Computed values

Crystal	System	Functional	S 3p character of the vertically ionized orbital [%]	Cl 3p character of the vertically ionized orbital [%]	r_rms (ionized orbital, vertical ionization) [angstrom]
gaseous SiCl3(SH)	name: trichloro(sulfanyl)silane	ωB97M-V//ωB97X-D3(BJ)	84	13	1.7